Calculated properties

Task: estimate the DFT-PBEsol result for a (101)-oriented surface of TiNi8 (I4/mmm, #139) (12.7 Å thick film).
Answer: surface energy 2.8 J/m2

Q: What does DFT-r2SCAN give for the (11-20) surface of La2LuScO6 (P-6m2) (5.6 Å film)?
A: The surface energy is 1.1 J/m2.